Computed values

## cubic SrTiO3 (space group Pm-3m, cubic), under 2 GPa
DFT (PBE) results
average electronic part of the relative permittivity: 6.215
measured: SrTiO3 (perovskite, Pm-3m) at ambient pressure: electronic permittivity = 5.2